First-principles data

HISS predicts that Ti2CuAl (space group P3m1, No. 156) has a N(E) within ~0.4 eV of E_F of 0.589 states/eV per atom.
optPBE-vdW predicts that Ti12Fe3Co (space group C2/m, No. 12) has a N(E) within ~0.4 eV of E_F of 1.142 states/eV per atom.
r²SCAN-L gives Sc3Ir3Ge2Si (space group P31m) a N(E) within ~0.4 eV of E_F of 0.326 states/eV per atom.
r2SCAN gives B substituting for Ge (site 3 of 10) in Sn2Ge5 (space group Cm) (1 in 30) a N(E) within ~0.4 eV of E_F of 0.094 states/eV per atom.
r2SCAN predicts that Si substituting for Nb in cubic perovskite BaNbO3 (space group Pm-3m) (1 in 7) has a N(E) within ~0.4 eV of E_F of 0.242 states/eV per atom.
PBEsol gives Sc substituting for Hf (3-fold site) in Cr2Hf2C3 (space group R3m) (12.5% Sc) (remark: doubtful) a N(E) within ~0.4 eV of E_F of 0.508 states/eV per atom and a largest local magnetic moment (spin contribution) of 0.620 μ_B.
r2SCAN predicts that Zn substituting for Ni in Ni4Si (space group I4/m) (4.17% Zn) has a N(E) within ~0.4 eV of E_F of 1.019 states/eV per atom.
rev-vdW-DF2 gives ZrPt3S2Se6 (space group P3m1, No. 156) a N(E) within ~0.4 eV of E_F of 0.215 states/eV per atom.
PBEsol predicts that a chlorine atom occupying a nitrogen lattice site (Cl(N)) (site 5 of 7) in Hf3Zr3NbN7 (space group Cm, No. 8) (substitution level 1/21) has a N(E) within ~0.4 eV of E_F of 0.342 states/eV per atom.
r²SCAN+SOC predicts that K3ScTa2O9 (space group P-3m1, No. 164) has a N(E) within ~0.4 eV of E_F of 0.563 states/eV per atom.
r²SCAN+D3(BJ) predicts that a carbon atom occupying a silicon lattice site (C(Si)) in 1T-silicon ditelluride (substitution level 1/9) has a N(E) within ~0.4 eV of E_F of 0.407 states/eV per atom.
HSE06 predicts that a cobalt atom occupying a nickel lattice site (Co(Ni)) in Mo3Ni (space group Pm-3n, No. 223) (substitution level 1/8) has a N(E) within ~0.4 eV of E_F of 0.784 states/eV per atom.
vdW-DF3-opt1 predicts that Ti3RuCoCu (space group P4mm, No. 99) has a N(E) within ~0.4 eV of E_F of 0.934 states/eV per atom.
PBEsol predicts that a lithium atom occupying a magnesium lattice site (Li(Mg)) in Ba2MgIrO6 (space group Fm-3m, No. 225) (substitution level 1/4) (remark: not the ground state; doubtful) has a N(E) within ~0.4 eV of E_F of 0.340 states/eV per atom, a spin polarization near the Fermi level of 24.67 % and a largest local magnetic moment (spin contribution) of 0.913 μ_B.
MS-B86bl gives a lead atom occupying a bismuth lattice site (Pb(Bi)) in HfZrBi (space group Pnma, No. 62) (substitution level 1/8) a N(E) within ~0.4 eV of E_F of 0.812 states/eV per atom.
HSE06 predicts that a neutral copper-on-silver antisite defect (Cu(Ag)) in NiAgCu5 (space group I4mm, No. 107) (periodic cell with 35 atoms) has a N(E) within ~0.4 eV of E_F of 0.290 states/eV per atom.